{"formula": "IrNb3Pt2", "sg": "#123", "xc": "OFR2", "formation enthalpy [eV atom⁻¹]": -0.65}
{"formula": "AlS2Se2W", "sg": "#65", "xc": "DFT-HSE06", "formation enthalpy [eV atom⁻¹]": -0.46}
{"formula": "Be3HgS3Te", "sg": "#160", "xc": "DFT-r2SCAN", "formation enthalpy [eV atom⁻¹]": -0.80}
{"formula": "CuNiSi2Ti", "sg": "#119", "xc": "BLYP", "formation enthalpy [eV atom⁻¹]": -0.31}
{"formula": "Mg2Se4Si", "sg": "#121", "xc": "DFT-r2SCAN", "formation enthalpy [eV atom⁻¹]": -1.05}
{"formula": "N2OZr2", "sg": "#12", "xc": "DFT-r2SCAN", "remark": "doubtful: two programs disagree under PBEsol", "formation enthalpy [eV atom⁻¹]": -2.33}
{"formula": "CsGeP", "sg": "P3m1", "xc": "vdW-DF3-opt1", "formation enthalpy [eV atom⁻¹]": -0.32}
{"formula": "GaB2P3", "sg": "P3m1", "xc": "vdW-DF3-opt2", "formation enthalpy [eV atom⁻¹]": -0.20}